First-principles data

RPBE//rev-vdW-DF2 gives the elementary step HCOOH* → COOH* + H* on CH₂CHCHCH₂-covered Mo(110) with 1.8 preadsorbed CH₂CHCHCH₂ per nm² (supercell area of 1.12 nm²) (remark: not checked against measurements; the layer has a lower arrangement that the search missed) a reaction energy (each species adsorbed separately) of -0.67 eV.